Task: estimate the DFT (LDA) result for RbLuO2 (space group P63/mmc, No. 194).
Answer: calculated Eg^dir 3.274 eV

Task: estimate the hybrid DFT (HSE06) result for In2Al2NP3 (space group Pmm2) (+1.5% uniaxial strain along [010]).
Answer: lowest zone-center optical phonon frequency (negative if imaginary) 72.62 cm⁻¹

Task: estimate the r2SCAN+D3(BJ)-ATM result for CsRb3Au2Bi2 (space group Pm, No. 6).
Answer: calculated VBM–CBM gap 1.07 eV

Q: What does rVV10 give for H2InIBr4 (space group P1, No. 1)?
A: The G_VRH is 4.83 GPa, the VRH-averaged elastic modulus E is 12.37 GPa, the frequency of the highest optical mode at Γ in the computed cell is 1988 cm⁻¹, the formation energy referenced to the P1 phases of H2InI5 and H2InBr5 is 11.90 meV per atom and the polycrystalline Poisson's ratio ν (Hill average) is 0.280.

Task: estimate the DFT (PBEsol) result for MgCdO2 (space group Pmmn, No. 59).
Answer: electron effective mass 0.21 m_0

Q: What does PET-OMAD-S (machine-learned potential) give for In5P4Sb (space group Imm2, No. 44)?
A: The formation energy is -0.16 eV per atom.

Q: What does vdW-DF-cx give for La2Ir2Au (space group Immm, No. 71)?
A: The average DOS within approximately ±0.2 eV of the Fermi level is 0.692 states/eV per atom.

Task: estimate the SCAN result for Zr2Mo2CN3 (space group Cmmm, No. 65) (lattice parameters set to Zr2Nb2CN3 values).
Answer: average DOS within approximately ±0.2 eV of the Fermi level 0.525 states/eV per atom